{"compound": "Mg₃HfCu₈(011̄2) surface", "space_group": "#160", "method": "r2SCAN", "surface energy [J/m2]": 1.6}
{"compound": "TiTaN", "space_group": "P2/m", "method": "r2SCAN", "bulk modulus [GPa]": 252}
{"compound": "HgSb₂", "space_group": "#164", "method": "r2SCAN", "bulk modulus [GPa]": 25}
{"compound": "In₂AlP₃", "space_group": "#9", "method": "a search for surface states (r2SCAN+rVV10)", "remark": "may differ on a face or cut of like energy", "theoretical part of the gap that surface states fill [eV]": 0.34, "theoretical reach of filled surface states into the gap [eV]": 0.00, "theoretical reach of empty surface states into the gap [eV]": 0.34}
{"compound": "Eu5Al9", "space_group": "R-3m", "method": "r2SCAN", "bulk modulus [GPa]": 53}
{"compound": "Cu₂ZrSn(210) surface", "space_group": "#225", "method": "r2SCAN", "surface energy [J/m2]": 1.1}
{"compound": "LiCd₂InS₄", "space_group": "#8", "method": "HSE06", "net magnetic moment [μB/atom]": 0.0}
{"compound": "Cd2ZnS3", "space_group": "Imm2", "system": "(130) surface", "method": "r2SCAN+rVV10", "surface energy [J/m2]": 0.8}
{"compound": "Ru5Si3", "space_group": "Pbam", "system": "(041) surface", "method": "PBEsol", "work function [eV]": 4.9}
{"compound": "LaCu₂Sn₂(112) surface", "space_group": "#129", "method": "r2SCAN", "remark": "on (112), C next to La, O to Cu and La", "energy of CO2's fragments side by side in r2SCAN [eV]": -0.82}
{"compound": "TiGeO4", "space_group": "Cmmm", "method": "the study of doping limits (r2SCAN, against HSE06's band edges)", "n-type doping limit below the conduction-band bottom [eV]": -0.73, "p-type doping limit above the valence-band top [eV]": 0.98}
{"compound": "ZrPdAs", "space_group": "Pmmn", "system": "(010) surface", "method": "r2SCAN", "surface energy [J/m2]": 1.3}
{"compound": "Y₅Pt₂Bi", "space_group": "#140", "method": "r2SCAN", "energy of the cheapest swap of two unlike atoms [eV]": 1.18}
{"compound": "Li₃AgZn", "space_group": "#11", "method": "r2SCAN", "density [g/cm³]": 4.11, "energy above competing phases [meV/atom]": 17, "cohesive energy [eV/atom]": 1.96, "states at Fermi level [per eV per atom]": 0.32}
{"compound": "Mg₃ZnSe₄", "space_group": "#31", "method": "r2SCAN+rVV10", "volume [Å³/atom]": 25}
{"compound": "Sr2AuSb", "space_group": "Fm-3m", "method": "r2SCAN+rVV10", "bulk modulus [GPa]": 43}
{"compound": "GdCo4Sn6", "space_group": "I-42m", "system": "(001) surface", "method": "r2SCAN", "adsorption energy of whole H2O in r2SCAN [eV]": -0.79}
{"compound": "Ruddlesden–Popper Ba₃Sn₂O₇(001) surface", "method": "r2SCAN", "ionization energy [eV]": 3.9}
{"compound": "ScTeSe₂", "space_group": "#63", "method": "r2SCAN+D4", "theoretical band gap [eV]": 0.0}
{"compound": "Y₁₆BiMo₁₅O₄₈", "space_group": "#2", "method": "r2SCAN+U", "theoretical band gap [eV]": 2.7}
{"compound": "Sr₄Sn₁₁MoO₁₆", "space_group": "#1", "method": "r2SCAN", "volume [Å³/atom]": 18}
{"compound": "TaRhTe4", "space_group": "Pmn21", "method": "r2SCAN+D4", "bulk modulus [GPa]": 34}
{"compound": "Ti₂GeSi", "space_group": "#11", "method": "PBEsol", "bulk modulus [GPa]": 147}
{"compound": "ScPdGa", "space_group": "#62", "system": "neutral vacant Ga site, in the gallium-rich limit", "method": "PBEsol", "formation energy [eV]": 2.1}